Simulation summary

[PBEsol+SOC] MgV2O6 (magnesium metavanadate) in C2/m, no. 12, scandium dopant on a vanadium site (Sc_{V}), 1 in 6 (remark: doubtful: the run may have ended in a false, metastable or unconverged electronic or spin state): total spin magnetic moment of the cell = 0.353 μ_B, maximum local spin moment = 0.327 μ_B
[rev-vdW-DF2] CaSn2S3 in I4/mmm, no. 139, (110) facet, 5.7 Å film: electron affinity χ = 2.77 eV
[BEEF-vdW] CaMg5Ga2 in Immm, no. 71, (100) facet, 10.1 Å film (remark: doubtful): DOS near EF (about ±0.2 eV) = 0.427 states/eV per atom
[r²SCAN+D3(BJ)-ATM] RbAuZnS2 in Cmme, no. 67, neutral zinc on the gold site (ZnAu), 30-atom cell, from the pure elements: E_f = 1.12 eV
[HSE06] Co2B (dicobalt boride) in I4/mcm, no. 140, silver dopant on a cobalt site (AgCo), 1 in 16 (remark: doubtful: the cell isn't fully relaxed): substitution energy = 1.87 eV
[LDA] Cu3Sn in P6_3/mmc, no. 194, (11-20) facet, 13.7 Å film: E_vac − EF = 4.59 eV
[PBEsol] Ga3AlN4 in R3m, no. 160, sulfur dopant on a nitrogen site (SN) (site 4 of 4), 1 in 16: substitution energy = 2.63 eV
[HSE06] InHBr in C2/m, no. 12, (001) facet, 4.5 Å film: theoretical band gap Eg = 3.66 eV